## tetragonal La5In3O (I4/mcm, no. 140)
DFT (r2SCAN) results
resistivity times mean free path along worst axis: 79.2 ×10⁻¹⁶ Ω m²